First-principles data

## Ru(Me-amd)2(CO)2 adsorbed on Ru(0001), Me-amd: N,N'-dimethylacetamidinate
rev-vdW-DF2 results
shortest bond from adsorbate Ru to surface Ru: 2.71 Å
shortest bond from adsorbate N to surface Ru: 2.14 Å
shortest bond from adsorbate C to surface Ru: 2.06 Å
shortest bond from adsorbate O to surface Ru: 2.15 Å
longest Ru-N bond length within the adsorbate: 2.28 Å
longest C-N bond length within the adsorbate: 1.48 Å